DFT results

Task: estimate the r2SCAN result for a near-interface Si dangling bond with three N back-bonds at Si3N4 on both polar faces of GaN (1.0 Å into the amorphous Si3N4 from interface 2, the N face, (000-1), of GaN against Si3N4, total charge 0, reaction: Si-H + H′2 → Si-H′ + HH′) (remark: one path at one site in one model; not checked against measurements).
Answer: energy of the initial state relative to the neutral passivated site alone and H2 in the gas 0.84 eV, energy of the transition state relative to the neutral passivated site alone and H2 in the gas 2.60 eV and energy of the final state relative to the neutral passivated site alone and H2 in the gas 0.13 eV

Q: What does RPBE give for the nitrogen dangling bond backed by two silicon atoms in the vicinity of the interface between a nitrided SiO2 film and (001)-oriented silicon (1.9 Å into the amorphous SiO2 from interface 2, total charge 0, reaction: N-H + H′2 → N-H′ + HH′) (remark: one path at one site in one model; the same calculation in HSE06 missed its lab check)?
A: The energy of the initial state relative to the neutral passivated site alone and H2 in the gas is 0.25 eV, the energy of the transition state relative to the neutral passivated site alone and H2 in the gas is 3.77 eV and the energy of the final state relative to the neutral passivated site alone and H2 in the gas is 0.25 eV.

Task: estimate the RPBE result for a near-interface Ga dangling bond with three N back-bonds at Si3N4 on both polar faces of Al0.25Ga0.75N (0.6 Å into the Al0.25Ga0.75N from interface 1, the metal face, (0001), of Al0.25Ga0.75N against Si3N4, total charge 0, reaction: Ga-H + H′2 → Ga-H′ + HH′) (remark: one path at one site in one model; the bonds that change differ from those named; not checked against measurements).
Answer: energy of the initial state relative to the neutral passivated site alone and H2 in the gas 1.11 eV, energy of the transition state relative to the neutral passivated site alone and H2 in the gas 2.15 eV and energy of the final state relative to the neutral passivated site alone and H2 in the gas 1.11 eV

Task: estimate the r2SCAN+rVV10 result for a Si dangling bond (backed by two Si and one Ge, a centre of the Pb family) near the interface of SiO2 on Si0.75Ge0.25(001) strained to the silicon lattice (0.9 Å into the Si0.75Ge0.25 from interface 1, total charge 0, reaction: Si-H + H′2 → Si-H′ + HH′) (remark: one path at one site in one model; the same calculation in HSE06 missed its lab check).
Answer: energy of the initial state relative to the neutral passivated site alone and H2 in the gas -0.02 eV, energy of the transition state relative to the neutral passivated site alone and H2 in the gas 2.47 eV and energy of the final state relative to the neutral passivated site alone and H2 in the gas 0.07 eV

Q: What does HSE06 give for a twofold-coordinated N with a dangling bond (bonded to two Si) near the Si2N2O/Si(001) interface (4.7 Å into the amorphous Si2N2O from interface 2, total charge 0, reaction: N-H + H′2 → N-H′ + HH′) (remark: one path at one site in one model; not checked against measurements)?
A: The energy of the initial state relative to the neutral passivated site alone and H2 in the gas is 0.87 eV, the energy of the transition state relative to the neutral passivated site alone and H2 in the gas is 3.61 eV and the energy of the final state relative to the neutral passivated site alone and H2 in the gas is 0.87 eV.